* one V atom on a free-standing trigonal-prismatic (1H) WS2 monolayer lacking one S atom in the upper face and the S atom directly beneath it: RPBE on r2SCAN+rVV10 geometries (remark: not checked against measurements) barrier to cross the sheet from its landing position 3.33 eV
* single-atom Nb on a free-standing graphene monolayer with a C divacancy: r2SCAN+rVV10 (remark: not checked against measurements; leaving the opening costs more) barrier to cross the sheet from its landing position 2.27 eV
* single-atom Ca on a free-standing graphene monolayer with a C divacancy: RPBE on r2SCAN+rVV10 geometries (remark: not checked against measurements) barrier to cross the sheet from its landing position 3.51 eV
* one Pt atom on freestanding single-layer h-BN with an isolated B monovacancy: RPBE on r2SCAN+rVV10 geometries (remark: not checked against measurements; leaving the opening costs more) barrier to cross the sheet from its landing position 1.45 eV
* Mg adatom on a free-standing 1T-SnS2 monolayer containing a single top-layer S vacancy: HSE06+rVV10 on r2SCAN+rVV10 geometries (remark: not checked against measurements; a trap on the path costs more to leave; from below, a trap on the path costs more to leave) activation energy for passing through the sheet from above, starting from the landing site 0.78 eV, energy barrier for penetration through the sheet from below, measured from the landing site 1.36 eV
* one ruthenium atom on free-standing monolayer 1H-MoS2 with oxygen in place of one sulfur of the upper face: RPBE on r2SCAN+rVV10 geometries (remark: not checked against measurements; assumes that the spin changes freely) activation energy for passing through the sheet from above, starting from the landing site 3.00 eV, energy barrier for penetration through the sheet from below, measured from the landing site 3.46 eV
* one Mo atom on defect-free freestanding single-layer GaSe: RPBE on r2SCAN+rVV10 geometries (remark: not checked against measurements; the top is a crossing of two electronic states; a trap on the path costs more to leave; assumes that the spin changes freely) barrier to cross the sheet from its landing position 0.36 eV
* single-atom Pt on a free-standing graphene monolayer with a C divacancy: r2SCAN+rVV10 (remark: not checked against measurements; leaving the opening costs more) barrier to cross the sheet from its landing position 0.14 eV